crystal & system & functional & remark & ¹⁷O isotropic hfcc [MHz] & principal value of A(¹⁷O) with the smallest magnitude [MHz] & principal ¹⁷O hyperfine coupling constant of intermediate magnitude [MHz] & ¹⁷O hyperfine tensor eigenvalue of greatest magnitude [MHz] \\
\hline
a-InGaZnO4 cooled at a rate of 3 × 10¹² K/s & O atom (neighbours Ga at 1.85 Å (which has 3 O), In at 2.18 Å (5 O), In at 2.20 Å (6 O); 3.18 Å from the defect) at an O vacancy (charge +1; the missing O was bonded to 1 Ga and 3 Zn; nearest metals Ga at 1.8 Å, Zn at 2.1 Å, Zn at 2.9 Å, Zn at 3.1 Å and Ga at 3.3 Å) & r²SCAN & not checked against measurements; a learned potential made the glass; it may ionize in a larger cell; this form is never the stable one in HSE06 & -40.2 & -29.5 & -29.6 & -61.3 \\